compound	space group	theory	result
HfPu2Rb2Se6	C2/m, No. 12	r²SCAN+rVV10	average Bader volume of Rb 29.2 Å³; average Bader volume of Pu 21.6 Å³; average Bader volume of Hf 13.5 Å³; average Bader volume of Se 37.4 Å³
BeCoO6Si2	Ibam, No. 72	r²SCAN+U	average Bader volume of Be 1.4 Å³; average Bader volume of Co 12.4 Å³; average Bader volume of Si 2.8 Å³; average Bader volume of O 17.3 Å³
Pd3Se	Immm, No. 71	DFT (r2SCAN)	average Bader volume of Pd 15.7 Å³; average Bader volume of Se 15.8 Å³
LaSn3Ti	P63/mmc, No. 194	DFT (r2SCAN)	average Bader volume of La 24.3 Å³; average Bader volume of Ti 12.5 Å³; average Bader volume of Sn 30.4 Å³
AuBa6Rh2	C2/m, No. 12	DFT (r2SCAN)	average Bader volume of Ba 42.2 Å³; average Bader volume of Rh 44.4 Å³; average Bader volume of Au 57.5 Å³
NaVI4	P-1	r²SCAN+U+rVV10	average Bader volume of Na 9.6 Å³; average Bader volume of V 11.9 Å³; average Bader volume of I 46.5 Å³
CuLaS2SeSr	Cmcm, No. 63	r²SCAN+rVV10	average Bader volume of Sr 19.5 Å³; average Bader volume of La 20.8 Å³; average Bader volume of Cu 14.3 Å³; average Bader volume of Se 31.9 Å³; average Bader volume of S 31.1 Å³
Sc4SiTe2Se	P2/m	DFT (r2SCAN)	average Bader volume of Sc 12.0 Å³; average Bader volume of Si 31.5 Å³; average Bader volume of Te 37.0 Å³; average Bader volume of Se 30.3 Å³
Ba5Zn4In	P4/mmm	DFT (r2SCAN)	average Bader volume of Ba 31.3 Å³; average Bader volume of Zn 36.8 Å³; average Bader volume of In 44.6 Å³
BiPd6Te	P4/mmm, No. 123	DFT (r2SCAN)	average Bader volume of Pd 16.3 Å³; average Bader volume of Bi 18.5 Å³; average Bader volume of Te 20.0 Å³
K3O6Sb2Y	P-3m1, No. 164	DFT (r2SCAN)	average Bader volume of K 19.3 Å³; average Bader volume of Y 12.4 Å³; average Bader volume of Sb 26.3 Å³; average Bader volume of O 16.9 Å³
C32H28N2S4	P-1, No. 2	r²SCAN+rVV10	average Bader volume of C 10.5 Å³; average Bader volume of H 6.3 Å³; average Bader volume of N 13.9 Å³; average Bader volume of S 25.4 Å³
AgAu2Ba6Ir	R3, No. 146	DFT (r2SCAN)	average Bader volume of Ba 39.0 Å³; average Bader volume of Ir 46.1 Å³; average Bader volume of Ag 49.4 Å³; average Bader volume of Au 48.7 Å³
HfRh5Ta2	Pbam, No. 55	DFT (r2SCAN)	average Bader volume of Hf 12.1 Å³; average Bader volume of Ta 13.3 Å³; average Bader volume of Rh 17.2 Å³
BiCsO6U	Imma, No. 74	DFT (r2SCAN)	average Bader volume of Cs 41.0 Å³; average Bader volume of Bi 12.7 Å³; average Bader volume of U 14.2 Å³; average Bader volume of O 16.7 Å³
Cu2MgSc3	P4/mmm, No. 123	DFT (r2SCAN)	average Bader volume of Sc 13.5 Å³; average Bader volume of Mg 22.8 Å³; average Bader volume of Cu 25.8 Å³
P2Sr2Zn	Cmc21, No. 36	r²SCAN+rVV10	average Bader volume of Sr 19.7 Å³; average Bader volume of Zn 16.1 Å³; average Bader volume of P 34.7 Å³
Ag2MnCr2Se6	C2/m	DFT (r2SCAN)	average Bader volume of Ag 20.6 Å³; average Bader volume of Mn 10.5 Å³; average Bader volume of Cr 10.7 Å³; average Bader volume of Se 27.1 Å³
Nb7Ta2Ti3	Immm, No. 71	DFT (r2SCAN)	average Bader volume of Ti 12.1 Å³; average Bader volume of Ta 21.4 Å³; average Bader volume of Nb 19.2 Å³
Pt3Si2	Cmcm, No. 63	DFT (r2SCAN)	average Bader volume of Pt 18.4 Å³; average Bader volume of Si 9.8 Å³
AgBiGaIn	F-43m, No. 216	DFT (r2SCAN)	average Bader volume of Ag 21.9 Å³; average Bader volume of In 23.8 Å³; average Bader volume of Ga 21.1 Å³; average Bader volume of Bi 28.8 Å³
AsGe2Rh5	Pbam, No. 55	DFT (r2SCAN)	average Bader volume of Rh 15.4 Å³; average Bader volume of Ge 12.5 Å³; average Bader volume of As 13.2 Å³
SSn	I4/m, No. 87	r²SCAN+rVV10	average Bader volume of Sn 28.9 Å³; average Bader volume of S 29.3 Å³
RhPtAs	F-43m	DFT (r2SCAN)	average Bader volume of Rh 16.2 Å³; average Bader volume of Pt 19.2 Å³; average Bader volume of As 13.0 Å³
AgAu2Sc	Pmmn, No. 59	DFT (r2SCAN)	average Bader volume of Sc 10.5 Å³; average Bader volume of Ag 17.4 Å³; average Bader volume of Au 22.1 Å³
Au2Pd3Sn2	C2/m, No. 12	DFT (r2SCAN)	average Bader volume of Pd 16.5 Å³; average Bader volume of Au 19.8 Å³; average Bader volume of Sn 16.8 Å³
Bi2Pd8Zr	P-1, No. 2	DFT (r2SCAN)	average Bader volume of Zr 13.1 Å³; average Bader volume of Pd 17.1 Å³; average Bader volume of Bi 19.5 Å³
Al2Pd5U	I4/mmm, No. 139	DFT (r2SCAN)	average Bader volume of U 18.9 Å³; average Bader volume of Pd 19.6 Å³; average Bader volume of Al 6.0 Å³
BNa2O3Rb	Pmmn, No. 59	DFT (r2SCAN)	average Bader volume of Rb 24.4 Å³; average Bader volume of Na 8.2 Å³; average Bader volume of B 1.6 Å³; average Bader volume of O 17.6 Å³
B6FLiO9	Pna21, No. 33	DFT (r2SCAN)	average Bader volume of Li 3.1 Å³; average Bader volume of B 1.5 Å³; average Bader volume of O 16.3 Å³; average Bader volume of F 16.5 Å³
Rb2Tl3InBr6	C2/m	r²SCAN+rVV10	average Bader volume of Rb 28.7 Å³; average Bader volume of Tl 33.6 Å³; average Bader volume of In 32.8 Å³; average Bader volume of Br 42.3 Å³
Zr6FeIn2	P-62m	DFT (r2SCAN)	average Bader volume of Zr 19.0 Å³; average Bader volume of Fe 22.2 Å³; average Bader volume of In 29.6 Å³